Simulation summary

Formula	Functional	Remark	Result
largely disordered Ir3Ba electrode on ZrO2, with 7 O/nm² at the interface	r2SCAN	a learned potential made the glass	work function of the parted electrode 2.791 eV
crystalline NbZr on amorphous HfO2 with 4.5 O/nm² between them	r2SCAN	a learned potential made the glass	work function of the parted electrode 4.201 eV; unrelaxed work of separation 3.914 J/m²
crystalline VWN2 electrode on HfO2, with 2 O/nm² at the interface	r2SCAN	a learned potential made the glass	work function of the parted electrode 4.893 eV; unrelaxed work of separation 3.112 J/m²
CuNb electrode on ZrO2	r2SCAN	a learned potential made the glass	work function of the parted electrode 4.019 eV; unrelaxed work of separation 2.164 J/m²
crystalline Ru3Ni electrode on HfO2, with 7 O/nm² at the interface	r2SCAN	a learned potential made the glass	work function of the parted electrode 6.060 eV; unrelaxed work of separation 1.766 J/m²
W3La electrode on HfO2	r2SCAN	a learned potential made the glass	work function of the parted electrode 2.698 eV; unrelaxed work of separation 2.694 J/m²
TaZr electrode on Al2O3	r2SCAN	a learned potential made the glass	work function of the parted electrode 3.389 eV; unrelaxed work of separation 3.435 J/m²
largely disordered Be3Ir electrode on HfO2, with 7 O/nm² at the interface	r2SCAN	a learned potential made the glass	work function of the parted electrode 4.212 eV
crystalline Pd electrode on HfO2, with 2 O/nm² at the interface	r2SCAN	a learned potential made the glass	work function of the parted electrode 5.878 eV; unrelaxed work of separation 1.720 J/m²
crystalline NbRu electrode on HfSiO4, with 2 O/nm² at the interface	r2SCAN	a learned potential made the glass	work function of the parted electrode 4.493 eV; unrelaxed work of separation 2.291 J/m²
crystalline W3Ta on amorphous ZrO2 with 2 O/nm² between them	r2SCAN	a learned potential made the glass	work function of the parted electrode 4.751 eV; unrelaxed work of separation 4.101 J/m²
crystalline Mo3ScN4 electrode on HfO2, with 4.5 O/nm² at the interface	r2SCAN	a learned potential made the glass	work function of the parted electrode 5.439 eV
crystalline MoAlN2 electrode on ZrO2, with 2 O/nm² at the interface	r2SCAN	a learned potential made the glass	work function of the parted electrode 4.650 eV; unrelaxed work of separation 4.068 J/m²
Ti3In electrode on HfSiO4	r2SCAN	a learned potential made the glass	work function of the parted electrode 3.834 eV; unrelaxed work of separation 1.332 J/m²
crystalline MoPd electrode on HfSiO4	r2SCAN	a learned potential made the glass	work function of the parted electrode 4.572 eV; unrelaxed work of separation 1.231 J/m²
largely disordered PtY on amorphous ZrO2 with 2 O/nm² between them	r2SCAN	a learned potential made the glass	work function of the parted electrode 3.458 eV; unrelaxed work of separation 4.187 J/m²
Pt3Rh electrode on HfO2	r2SCAN	a learned potential made the glass	work function of the parted electrode 5.207 eV; unrelaxed work of separation 1.625 J/m²
Mo3Co electrode on Al2O3	r2SCAN	a learned potential made the glass	work function of the parted electrode 4.019 eV; unrelaxed work of separation 2.388 J/m²
Ba3Zr electrode on HfO2	r2SCAN	a learned potential made the glass	work function of the parted electrode 2.409 eV
Ta3Pt electrode on HfSiO4	r2SCAN	a learned potential made the glass	work function of the parted electrode 4.137 eV; unrelaxed work of separation 1.915 J/m²
crystalline RhRu electrode on Al2O3	r2SCAN	a learned potential made the glass	work function of the parted electrode 5.102 eV; unrelaxed work of separation 1.386 J/m²
crystalline HfMg electrode on ZrO2, with 2 O/nm² at the interface	r2SCAN	a learned potential made the glass	work function of the parted electrode 3.750 eV; unrelaxed work of separation 3.594 J/m²
Hf3Fe electrode on Al2O3	r2SCAN	a learned potential made the glass	work function of the parted electrode 3.476 eV; unrelaxed work of separation 3.398 J/m²
CaSr on amorphous ZrO2	r2SCAN	a learned potential made the glass	work function of the parted electrode 2.714 eV